Calculated properties

Q: What does PET-MAD-S 1.6 (machine-learned potential) give for hexagonal Ga2CuGeN4 (P-6m2, no. 187)?
A: The bulk modulus B is 194 GPa.

Q: What does DFT-PBEsol give for orthorhombic Ti3HfSi4 (Pmm2, no. 25)?
A: The atomic volume is 15.0 A^3/atom.

Q: What does DFT-PBE give for CuAg3O2 (R-3m)?
A: The lowest optical phonon frequency at Γ (imaginary shown as negative) is 49.78 1/cm.

Q: What does DFT-PBE give for tetragonal ZrHfSi2O8 (I-4m2, no. 119) ([001] axis strained uniaxially by +2%)?
A: The E_strained − E_unstrained is 4.469 meV per atom and the uniaxial stress σ (positive in tension) is 6.518 GPa.